First-principles data

A C atom (bonded to H, 2 C and Ni, and to Ru of the surface; one of 2 alike) of intact adsorbed NiCp2 on bare RuAl(110) (coverage 1.00 per nm²) was studied in r2SCAN on r2SCAN+rVV10 geometries (remark: partly dissociated, with a bond stretched by over 18%), where its net Bader charge of the carbon atom in the ground state equals -0.15 e, its q_Bader(C) with the core hole (hole charge included) equals -1.19 e, its gain in QTAIM electron population of the adsorbate due to the core hole (exaggerates the charge transfer) equals 0.82 and its CLS_max − CLS_min for C 1s over like atoms (initial state) equals 0.19 eV.
tetragonal Pt5CdAs (P4/mmm, #123) (at the r2SCAN equilibrium geometry) was studied in r2SCAN+SOC + Boltzmann transport with a constant relaxation time (remark: the same calculation in r2SCAN missed its lab check on Hall coefficients for a constant mean free path), where its ordinary RH (B ∥ a, B → 0, 295 K) equals 5.01 ×10⁻¹⁰ m³/C, its weak-field ordinary Hall constant at 295 K for a c-axis field (positive if hole-like) equals 1.10 ×10⁻¹⁰ m³/C and its ordinary Hall effect (OHE) coefficient averaged over orientations at 295 K (weak field, negative for electrons) equals 3.71 ×10⁻¹⁰ m³/C.
the electron-induced loss of a singly charged oxygen cation from gas-phase MnO2F leaving neutral MnOF and 2 free electrons was studied in PBE0-D3(BJ)//ωB97X-D3(BJ) (remark: not checked against measurements; a ground state's spin is unsure), where its thermochemical threshold at 0 K equals 17.16 eV.
Within PBEsol on r2SCAN+rVV10 geometries, a free-standing (110) slab of tetragonal (P42/nmc) ZrO2 with 6 cation layers (indexing cell 3.6 Å × 3.6 Å × 5.2 Å, HCl uptake of 2 per 26 Å² per side) (remark: not checked against measurements; it may have no barrier to the lower form; sensitive to the arrangement of H; only metastable) is found to have an absolute value of the vacuum-level discontinuity across the film of 0.01 eV.
Within scalar-relativistic MP2, an isolated pair of neutral F and Os atoms (lowest electronic state found, classical scattering by the repulsive part of the potential, by centre-of-mass energy) (remark: not checked against measurements) is found to have a cross section for momentum transfer at an energy of 100 eV of 2.93 Å² and a cross section for momentum transfer at an energy of 300 eV of 1.83 Å².
Within r2SCAN+rVV10, the ligand transfer O* + SOCl2 → O-SOCl* + Cl*, which hands Cl to a top Ni atom (originally bonded to 5 O) on clean NiO(100) surface (simulation cell with a 1.38 nm² cross-section parallel to the surface) is found to have a r(Cl–Ni) for the newly formed bond, product of 2.23 Å and a r(S–O) for the newly formed bond, product of 1.57 Å.
Within r2SCAN-D4//ωB97X-D3(BJ), the gas-phase ion-pair formation e⁻ + InF3(thf) → InF2(thf)⁺ + F⁻ + e⁻ (thf: tetrahydrofuran) (remark: not checked against measurements) is found to have a thermochemical threshold at 0 K of 8.67 eV.
Within ωB97M-V//ωB97X-D3(BJ), the gas-phase abstraction ScBr3 + H → ScBr2 + HBr is found to have an Eckart-barrier tunneling enhancement factor at the highest saddle point at 100 °C of 1, an Eckart-barrier tunneling enhancement factor at the highest saddle point at 200 °C of 1, an Eckart-barrier tunneling enhancement factor at the highest saddle point at 300 °C of 1 and an Eckart-barrier tunneling enhancement factor at the highest saddle point at 400 °C of 1.
Within binary-encounter-Bethe (BEB) theory on Hartree-Fock orbitals with an ωB97M-V threshold, gaseous AsH(SiH3) (name: hydrido(silyl)arsenic) (remark: not checked against measurements) is found to have a total ionization cross section at an incident electron energy of 70 eV of 8.91 Å², a total ionization cross section at an incident electron energy of 100 eV of 8.15 Å², a total ionization cross section at an incident electron energy of 200 eV of 5.91 Å², a total ionization cross section at an incident electron energy of 500 eV of 3.23 Å² and a total ionization cross section at an incident electron energy of 1000 eV of 1.90 Å².
*Ti(C2H5)F3 → *TiF3 + *C2H5 on the Al-terminated (110) facet of Al3Ti was studied in harmonic transition-state theory on optB88-vdW//rev-vdW-DF2 (remark: the same calculation in rev-vdW-DF2 missed its lab check on barriers), where its log10 of the forward rate constant in s⁻¹ at 200 °C equals 3.7, its log10 of the forward rate constant in s⁻¹ at 300 °C equals 5.5, its log10 of the forward rate constant in s⁻¹ at 400 °C equals 6.8 and its log10 of the site-normalized backward rate constant in s⁻¹ at unit coverages, 300 °C equals 9.4.
Within harmonic transition-state theory on optB88-vdW//rev-vdW-DF2, NH2NH* dissociation to NH2N* and H* on the Mo/N termination of β-Mo2N(001) (remark: the same calculation in rev-vdW-DF2 missed its lab check on barriers) is found to have a log10 of the forward rate constant in s⁻¹ at 200 °C of 1.1, a log10 of the forward rate constant in s⁻¹ at 300 °C of 3.2, a log10 of the forward rate constant in s⁻¹ at 400 °C of 4.7 and a log10 of the site-normalized backward rate constant in s⁻¹ at unit coverages, 300 °C of 0.9.
Within r2SCAN-D4/SMD//B3LYP-D4, B–O bond breaking by NH2O⁻(aq) in the B(OH)2-OSi(OH)3 cluster model of borosilicate glass (with 3 extra explicit water molecules and 1 M etchant, via an associative route) (remark: this method missed its lab check) is found to have a G(reactant complex) − G(separated reactants) at 25 °C of -43.0 kJ mol⁻¹, a ΔG of TS1 for B-O bond formation at 25 °C with respect to the separate reactants of -11.8 kJ mol⁻¹, a free energy of the adduct intermediate relative to the isolated reactants at 25 °C of -46.4 kJ mol⁻¹, a Gibbs free energy change ΔG on going from the separated reactants to the second TS (B–O scission) at 25 °C of -2.9 kJ mol⁻¹ and a relative Gibbs energy of the post-reaction complex (25 °C, separated reactants as zero) of -13.1 kJ mol⁻¹.